DFT results

When K₃TaTe₄ (I-43m, cubic) is calculated with PBEsol, the computed band gap is 1.2 eV.